(OH + H)/AlN(10$\bar{1}$0) (one Al-OH bond per top Al, one N-H bond per top N), Al atom (bonded to 3 C, and to O of the surface) of intact adsorbed AlMe3, coverage 1.08 × 10¹⁴ cm⁻² by PBEsol ΔSCF on r2SCAN+rVV10 geometries (remark: its lab check passed, but had no case like this; the surface is metastable, as it has a lower form) => Al 2p3/2 BE shift from the substrate signal -1.34 eV
bare (010)-oriented β-Ga$_{2}$O$_{3}$ surface, Al atom (in AlCl2; bonded to 2 Cl, and to 2 O of the surface) of reacted AlCl3 (split into AlCl2 (on Ga and O) and Cl (on Ga)), coverage 0.73 × 10¹⁴ cm⁻² by r2SCAN ΔSCF on r2SCAN+rVV10 geometries (remark: not checked against measurements; the surface is metastable, as it has a lower form; other products may be lower) => Al 2p3/2 chemical shift referenced to the aluminum atom bonded to 3 Cl in the free AlCl$_{3}$ molecule -1.80 eV, initial-state part of BE(Al 2p3/2) − BE(2p3/2 of Al bonded to 3 Cl in AlCl$_{3}$ gas) -0.61 eV, screening contribution to the Al 2p3/2 binding energy shift with respect to Al bound to 3 Cl atoms in gaseous AlCl$_{3}$ -1.19 eV